AM05 gives TaSbO5 (I4mm) (at 20 GPa) a calculated Eg of 1.47 eV.
DFT-HSE06 gives rock-salt scandium nitride a calculated Eg of 0.90 eV. Experimentally, ScN (Fm-3m) has a band gap of 0.9 eV.
PBE0@PBE gives InGa4AlN6 (P3m1) a calculated Eg of 2.87 eV.
DFT-HSE06 predicts that Cd8SSe4Te3 (P3m1) has a calculated Eg of 0.82 eV.
DFT-PBEsol gives Hf4Zr3Sn (Pmm2) (ε_[010] = -0.5%, uniaxial) a calculated Eg of 0.00 eV.
DFT (LDA) gives In2Al4N5Sb (P3m1) a calculated Eg of 0.00 eV.
vdW-DF-cx predicts that HfCo5NiGe6 (Cmm2) has a calculated Eg of 0.00 eV.
GW (G₀W₀@PBE) gives MgSnO3 (magnesium metastannate) (R3c) (ε_[0001] = -3%, uniaxial) a calculated Eg of 4.18 eV. In the lab, MgSnO3 (phase not stated) shows an optical gap of 3.38 eV (film, direct allowed, spray-deposited from 1:1 Mg:Sn solution, annealed at 500 C, Tauc plot).
B3PW91 predicts that In2PAs (P-4m2) has a calculated Eg of 0.82 eV.
DFT-PBEsol gives WMo3 (C2/m) (-1.5% biaxial strain in (010), no Poisson relaxation) a calculated Eg of 0.00 eV.
DFT-PBEsol gives Li4ReO4 (I4/m) a calculated Eg of 0.00 eV.
DFT (LDA) gives MoVTe4 (P-6m2) ((0001) biaxial strain, ε = +1.5%) a calculated Eg of 0.00 eV.